H-covered AlN(0001) surface with (2×2) periodicity and N adatoms, reaction H(g) + H* → H2(g) (abstraction by a radical) at a surface N adatom, 1.00 nm² cell
functional: RPBE//r²SCAN+rVV10
remark: r2SCAN+rVV10 missed its lab check on barriers
Ea (relative to the adsorbed state): 0.43 eV
ETS relative to separated reactants: 0.46 eV
reverse activation barrier measured from the adsorbed final state: 0.13 eV
overall kinetic barrier for reaction and desorption (largest cumulative climb between any state and a later one): 0.46 eV

amorphous multicomponent oxide with In, Ga and Zn cations in a mole ratio of 3:1:2, In atom (bonded to 6 O; 3.89 Å from the defect) at an O vacancy holding one H (charge +1; as H on metal; the missing O was bonded to 1 In and 2 Zn; nearest metals Zn at 1.9 Å, Zn at 2.0 Å, In at 2.1 Å, In at 3.3 Å and Ga at 3.4 Å)
functional: LAK on r²SCAN geometries
remark: such values missed their lab check, which had only other elements; a learned potential made the glass
¹¹⁵In C_Q: -106 MHz

Al(CH3CH(CH2)CH3)2Cp adsorbate on Al-terminated Ni2Al3(10-11)
functional: optB88-vdW//rev-vdW-DF2
remark: the same calculation in rev-vdW-DF2 missed its lab check on binding energies; an adsorbate's ring lies on the surface, and has nearly left its metal
Gibbs adsorption energy within the harmonic approximation at 200 °C and 10 Pa: -0.65 eV
Gibbs adsorption energy within the harmonic approximation at 300 °C and 10 Pa: -0.33 eV
Gibbs adsorption energy within the harmonic approximation at 400 °C and 10 Pa: -0.01 eV

hydroxylated α-cristobalite SiO2(101) (single silanols, 4.9 OH/nm²), Cl atom (in C2H7Cl2HfN2; bonded to Hf; accepting an H bond from O; one of 2 alike) of the adsorbed product of the step O-HfCl3* + Me2NNH2 → O-HfCl2(NHNMe2)* + HCl (earlier: HfCl4 binds at O-H and loses Cl as HCl), coverage 0.61 per nm²
functional: PBEsol ΔSCF on r²SCAN+rVV10 geometries
remark: its lab check passed, but had no case like this; the product may have lower forms
Cl 2p3/2 BE (vs. E_vac of the adsorbate-free surface, one-point calibration to experiment): 204.62 eV

gas-phase addition reaction Ir[MeC(NMe)2](CO)2 + HI → IrH[MeC(NMe)2]I(CO)2, Me-amd: N,N'-dimethylacetamidinate
functional: ωB97M-V//ωB97X-D3(BJ)
remark: this method missed its lab check on transition metals' reaction enthalpies; the path may end in a higher isomer of the product
enthalpy change of the reaction at 298 K: -116.9 kJ/mol
ΔGr at 1 bar and 100 °C: -54.6 kJ/mol
ΔGr at 1 bar and 200 °C: -37.8 kJ/mol
ΔGr at 1 bar and 300 °C: -21.2 kJ/mol
ΔGr at 1 bar and 400 °C: -4.6 kJ/mol

reaction Ni(iPr-amd)2(g) + Al(C2H5)3(g) → NiAl(s) + HiPr-amd(g) + CH3CHCH2(g) + CH3CCH(g) + CH3CN(g) + 3 C2H4(g) + 3 H2(g) + 1/2 N2(g), HiPr-amd: N,N'-diisopropylacetamidine, iPr-amd: N,N'-diisopropylacetamidinate
functional: r²SCAN+rVV10//rev-vdW-DF2
remark: this method missed its lab check, putting depositions too far uphill
electronic reaction energy ΔEr: 5.70 eV
reaction free energy ΔG(T = 200 °C, pi = 1 bar for each gas): -1.41 eV
reaction free energy ΔG(T = 300 °C, pi = 1 bar for each gas): -2.66 eV
reaction free energy ΔG(T = 400 °C, pi = 1 bar for each gas): -3.91 eV

amorphous multicomponent oxide with In, Ga and Zn cations in a mole ratio of 3:1:1, O atom (bonded to 1 In, 1 Ga and 1 Zn; 2.79 Å from the defect) at an O vacancy (charge 0; the missing O was bonded to 2 In and 2 Zn; nearest metals In at 1.6 Å, In at 1.8 Å, Zn at 2.3 Å, Zn at 2.5 Å and Zn at 3.2 Å)
functional: r²SCAN
remark: not checked against measurements; a learned potential made the glass; includes a lasting rearrangement of the glass; with the core hole its sign may differ
O 1s binding energy shift in the initial-state approximation, relative to the O mean in the pristine film: 0.20 eV
initial-state chemical shift of the O 1s XPS binding energy from the same atom's defect-free value: 0.18 eV

cubic BAs, Si–C defect pair (Si_B–C_As), charge 0, C3v symmetry, local vibrational mode: the 4th highest of 9, mostly of atoms other than the defect's C and Si, 2-fold degenerate, in a phonon gap
functional: r²SCAN
remark: its lab check passed, but had no case like this
harm. freq.: 586 1/cm

MoO2Br2 adsorbed on Si-terminated tetragonal MoSi2(112) precovered with 4.0 N(CH3)2 per nm², 1.24 nm² cell
functional: RPBE//rev-vdW-DF2
remark: the same calculation in rev-vdW-DF2 missed its lab check on clean surfaces; the surface itself rearranges; an adsorbed state may be short-lived
ΔΔE_ads vs. clean surface (positive = weaker binding): 1.61 eV

Co (Fm-3m, no. 225), interstitial O paired with Ti substituting for Co, 108-site supercell, 1.89 Å apart, sharing 4 host neighbours, O beside 5 Co
functional: PBEsol on rescaled r²SCAN geometries
remark: not checked against measurements
binding energy Eb (positive values indicate an attractive interaction): 0.738 eV

otherwise H-terminated 4H-SiC(11-20), band of the Si-H stretch of SiH bonded to three C (the higher in wavenumber of 2 such; 2 modes per cell) beside the reacting site before the step SiH4(g) → SiH3* + H* (at two bonded surface atoms (bare Si and bare C)), 1.1 nm² cell
functional: GGA-PBEsol
bond length averaged over the stretching bonds: 1.500 Å

bare (10-10)-oriented GaN surface, ordered monolayer of the sulfonic acid C4H10O3S (R-SO3H → RSO3* + H*, R = butyl, H* on a surface anion), 2.43 molecules per nm², 2 per cell
functional: rev-vdW-DF2
remark: not checked against measurements
SAM formation energy per molecule vs the unfunctionalized surface and gas-phase precursor (negative if exothermic): -4.01 eV
area-normalized reaction energy with respect to the uncoated substrate and the vapor (negative values favorable): -9.8 eV/nm²

monoclinic HfO2 (P21/c), interstitial W, net spin 1 μB at charge -3 and 0 μB at charge -4
functional: DD-r²SCAN
remark: one charge is never the lowest (negative U); such values missed their lab check
vertical electron photoionization energy of the defect in charge state -4: 1.55 eV

Ge(111) with a full top-site H termination (one H per top Ge atom) after adsorbing 2.4 HCl per nm², removal of one surface atom as GeH3(g), 1.25 nm² cell
functional: r²SCAN+rVV10
remark: not checked against measurements; a rebuilt layer, which a real surface needn't reach; an upper bound
removal energy of the most easily removed site found, with surface species providing any ligands: 3.10 eV

amorphous Si3N4 slab bearing 4.3 NH2 and 4.3 NH per square nanometer of surface, band of the Si-N stretch of NH2 bonded to Si (mixed with the motion of the slab's own bonds; 6 modes per cell), 1.2 nm² cell
functional: rev-vdW-DF2
remark: such values missed their lab check in r2SCAN+rVV10; one small patch, and a learned potential made the glass
mean harmonic wavenumber weighted by IR intensity: 782 1/cm

rutile TiO2, Ti-site Tc, charge 0, spin 3/2, about D2h symmetry, nucleus: Ti with 6 O at 1.92 to 1.99 Å, 3.57 Å from the atom with the most spin, mean of 4 alike
functional: r²SCAN on HSE06 geometries
remark: hardly checked against measurements for such a metal; in a test radical the isotropic part was over 25% off the all-electron value
isotropic HFCC of titanium-47: -1.16 MHz
A_dip(⁴⁷Ti) (A∥ = A_iso + 2A_dip): -0.21 MHz

C diffusion in bulk Mo
functional: RPBE+D4
remark: the same calculation in r2SCAN missed its lab check
migration barrier of interstitial C: 1.30 eV

zinc-blende GaSb, interstitial Li atom
functional: HSE06 + a hydrogenic model with r²SCAN's band mass
remark: an unsure finite-size correction; a lower state may be missing; spin-orbit coupling matters here, and is left out; this method missed its lab check
(+/0) donor level above the valence band: 0.88 eV
(+/0) donor level below the conduction band: 0.00 eV

SnSSe/ZrSe2 heterobilayer (top/bottom) in AbC/AcB stacking, upper layer Se-Sn-S bottom to top, sites lettered from the bottom, anions in capitals, strained to a common lattice
functional: r²SCAN+rVV10
remark: not checked against measurements
valence band maximum at the Γ point with respect to the top-surface vacuum level: -6.171 eV
proportion of the valence-band-edge state localised in layer 1 from the bottom: 99 %
proportion of the valence-band-edge state localised in layer 2 from the bottom: 1 %
EC(M) − E_vac,top: -5.433 eV
proportion of the conduction-band-edge state localised in layer 1 from the bottom: 55 %
proportion of the conduction-band-edge state localised in layer 2 from the bottom: 45 %

amorphous Sc2O3, one N2 molecule, at one cell's bottleneck, in a ring of 4 Sc and 4 O atoms, centred 0.56 Å from the nearest atom of the undisturbed glass, closest contact N to Sc 2.19 Å, at the transition state
functional: r²SCAN+rVV10
remark: a learned potential made the glass; bonds of the glass change; for the intact gas, which may also react with the glass; a lower path may be missing
largest harmonic wavenumber of the guest species with the host immobilized: 2320 1/cm
2nd highest guest harmonic frequency in the frozen-host approximation: 430 1/cm
guest harm. vib. freq. (3rd highest, glass fixed): 330 1/cm
harmonic wavenumber ν̃ of the 4th highest guest mode in a rigid glass matrix: 290 1/cm
harmonic wavenumber ν̃ of the 5th highest guest mode in a rigid glass matrix: 230 1/cm

reaction RhO(MeCp)* → Rh(MeCp)* + O* on Rh(100)
functional: rev-vdW-DF2
remark: this method missed its lab check; a bond is so stretched that an adsorbate may be little more than its pieces
energy barrier for the surface reaction from the adsorbed initial state: 0.34 eV

α-Al2O3 (R-3c, no. 167), Mg–La defect pair (Mg_Al–La_Al), charge 0, spin 1/2, about C1 symmetry, nucleus: O with 4 Al at 1.85 to 1.98 Å, 2.58 Å from the atom with the most spin
functional: HSE
p-orbital spin population in the atom's PAW sphere: 0.018 electrons

an adatom of Sb on free-standing monolayer GaSe
functional: HSE
remark: the defect holds the carrier little better than the perfect sheet does; such values missed their lab check
(2+/+) double donor level above the valence band: -0.52 eV
(2+/+) double donor level below the conduction band: 3.37 eV
CTL (+2/+1) w.r.t. vacuum: -6.83 eV

amorphous In-Ga oxide (In:Ga = 1:5), Ga atom (bonded to 4 O; 3.30 Å from the defect) at an O vacancy (charge 0; the missing O was bonded to 1 In and 2 Ga; nearest metals Ga at 1.3 Å, Ga at 1.8 Å, In at 2.4 Å, Ga at 3.3 Å and Ga at 3.6 Å)
functional: r²SCAN
remark: such values missed their lab check; a learned potential made the glass
nuclear quadrupole coupling constant C_Q of ⁷¹Ga: -19.6 MHz
electric field gradient asymmetry parameter: 0.34